formula, symmetry, system, theory, hydrolysis energy (forming PH3) [eV per H₂O]
CsZnP, P63/mmc, anion: P, r²SCAN, -0.68
Ga23Si2As12P11, P3m1, anion: P, HSE, -1.03